First-principles data

| crystal | symmetry | system | functional | remark | ¹⁷⁷Hf A-tensor eigenvalue of smallest magnitude [MHz] | hafnium-177 hyperfine interaction tensor eigenvalue with the middle absolute value [MHz] | principal component of A(¹⁷⁷Hf) with the largest absolute value [MHz] |
|---|---|---|---|---|---|---|---|
| monoclinic HfO2 | P21/c | C on O's site next to a vacancy of O, charge -1, spin 1/2, on the O site with 4 Hf at a mean 2.20 Å and the O site with 3 Hf at a mean 2.08 Å, about C1 symmetry, nucleus: Hf with 5 O at 2.09 to 2.20 Å and 1 C at 2.11 Å, 4.1 Å from the atom with the most spin | HSE06 | hardly checked against measurements for such a metal; the orbital term is left out, and may be large; the isotropic part lacks core polarization | 12.6 | 17.4 | 27.9 |